Calculated properties

HISS predicts that indium vacancy with incorporated hydrogen near the interface between amorphous HfO₂ and the amorphous In₂O₃ beneath it (in the amorphous In₂O₃, 0.8 Å away from interface 1) (remark: one site in one model; a metastable level in HSE06; the glass itself may hold the carrier; involves a charge at which the stack's own anions bond to each other; the same calculation in HSE06 missed its lab check) has an ε(+2/+1) − E_VBM, a-In₂O₃ of 2.31 eV.